Computed values

crystal, space group, case, method, remark, result, observed
Ba₂O₆PbTi, No. 225, -, PBEsol, doubtful, hole conductivity effective mass (directional harmonic mean) 1.161 m_e, -
BiO₃Sc, No. 9, -, r²SCAN, doubtful, hole conductivity effective mass (directional harmonic mean) 1.707 m_e, -
C₅H₁₀CdN₄O₄S₂, No. 19, -, vdW-DF-cx, doubtful, hole conductivity effective mass (directional harmonic mean) 5.875 m_e, -
Ag₂Br₂CdI₂, No. 1, -, r²SCAN, -, hole conductivity effective mass (directional harmonic mean) 0.755 m_e; GH 4.34 GPa; aggregate Young's modulus Y (VRH) 11.80 GPa; VRH Poisson's ratio 0.360; polycrystalline longitudinal sound velocity 1.991 km s⁻¹, -
F₆LiRbSn, No. 149, -, PBEsol, doubtful, hole conductivity effective mass (directional harmonic mean) 8.329 m_e, -
S, No. 14, under 8 GPa, AK13, -, hole conductivity effective mass (directional harmonic mean) 1.256 m_e, -
CH3N3O2Se, P-1, on the lattice of CH3N3O2S, rVV10, doubtful, hole conductivity effective mass (directional harmonic mean) 3.440 m_e, -
Pb₂S₄Si, No. 40, -, TM, -, hole conductivity effective mass (directional harmonic mean) 0.954 m_e, -
UBi2O6, P-3m1, +1% biaxial strain in the (0001) plane, mTASK, -, hole conductivity effective mass (directional harmonic mean) 1.468 m_e, -
O₃PbZr, No. 38, "[100], [010] shear strain component = +1.5%", mBJ, -, hole conductivity effective mass (directional harmonic mean) 0.713 m_e, -
CdCu₂Ga₂S₆Zn, No. 1, biaxially strained by -2.4% in the (001) plane, LDA, -, hole conductivity effective mass (directional harmonic mean) 0.408 m_e, -
C3H5NSe2, P-1, -, r²SCAN+D3(BJ), -, hole conductivity effective mass (directional harmonic mean) 1.554 m_e, -
Al₂O₆SrZr, No. 155, -, PBEsol, doubtful, hole conductivity effective mass (directional harmonic mean) 1.915 m_e, -
AsFO₄Ti, No. 12, fixed HfAsO₄F cell, r²SCAN, -, hole conductivity effective mass (directional harmonic mean) 2.667 m_e, -
MgSeTe₃Zn₃, No. 156, fixed MgCd₃SeTe₃ cell, AK13, -, hole conductivity effective mass (directional harmonic mean) 0.441 m_e, -
C₂₆H₁₂S₈, No. 2, -, PBEsol+D3(BJ), doubtful, hole conductivity effective mass (directional harmonic mean) 1.180 m_e, -
Zn2Mg3S4Se, R3m, -, PBEsol, -, hole conductivity effective mass (directional harmonic mean) 0.621 m_e, -
alpha-F₂Kr, No. 139, under 2 GPa, HSE06+D3, doubtful, hole conductivity effective mass (directional harmonic mean) 2.655 m_e, -
CdCu₄S₄Se₄Si₂Zn, No. 1, "uniaxial [010] strain of +1%, laterally clamped", PBEsol, -, hole conductivity effective mass (directional harmonic mean) 0.342 m_e; energy relative to the unstrained structure 0.689 meV/atom; applied uniaxial stress (σ > 0 for tension) 1.234 GPa, -
TeZn, No. 181, biaxially strained by -3% in the (101̄0) plane, SG4, -, hole conductivity effective mass (directional harmonic mean) 0.101 m_e; energy relative to the unstrained structure 15.78 meV/atom; half-trace of the in-plane stress tensor (compression negative) -3.408 GPa, "unstrained TeZn (zincblende, F-43m): hole mass = 0.65 m_e"
Al₂P₂Sr, No. 194, -, LAK, -, hole conductivity effective mass (directional harmonic mean) 0.245 m_e; median energy of optical excitations 4.657 eV, -
BH₅Mg, No. 15, -, GLLB-SC, -, hole conductivity effective mass (directional harmonic mean) 1.732 m_e, -
cubic spinel CdIn₂O₄, -, under 4 GPa, r²SCAN, doubtful, hole conductivity effective mass (directional harmonic mean) 1.719 m_e, -
S₄Sc₂Sr, No. 97, fixed SrAl₂S₄ cell, PBEsol, -, hole conductivity effective mass (directional harmonic mean) 1.848 m_e; single-crystal elastic constant C11 71.23 GPa; single-crystal elastic constant C12 13.02 GPa; single-crystal elastic constant C13 35.60 GPa; single-crystal elastic constant C33 158.2 GPa, -
WMo2Se4Te2, P3m1, +1.2% uniaxial strain along [11-20], rev-vdW-DF2, -, hole conductivity effective mass (directional harmonic mean) 0.729 m_e; energy relative to the unstrained structure 1.407 meV/atom; applied uniaxial stress (σ > 0 for tension) 1.707 GPa, -
Cd₃Hg₂S₃Se₂, No. 44, -, mBJ, -, hole conductivity effective mass (directional harmonic mean) 0.423 m_e, -
C22H14N2, P21/c, -, r²SCAN+D3(BJ), doubtful, hole conductivity effective mass (directional harmonic mean) 2.405 m_e, -
C₅H₆N₂O₅, No. 2, biaxially strained by -1.2% in the (001) plane, r²SCAN+D3(BJ), -, hole conductivity effective mass (directional harmonic mean) 2.243 m_e; energy relative to the unstrained structure 0.283 meV/atom; half-trace of the in-plane stress tensor (compression negative) -0.399 GPa, -
AlAs₃Ga₃P, No. 156, -, r²SCAN, -, hole conductivity effective mass (directional harmonic mean) 0.207 m_e, -
C₁₈H₁₀Cl₂O₂S₂, No. 14, -, mTASK, doubtful, hole conductivity effective mass (directional harmonic mean) 3.816 m_e, -
C₄H₈N₁₀O₈, No. 2, biaxially strained by +1.5% in the (001) plane, HSE06+D3(BJ), doubtful, hole conductivity effective mass (directional harmonic mean) 6.150 m_e, -
BaO₃Sr₃, No. 46, -, vdW-DF3-opt2, doubtful, hole conductivity effective mass (directional harmonic mean) 1.035 m_e, -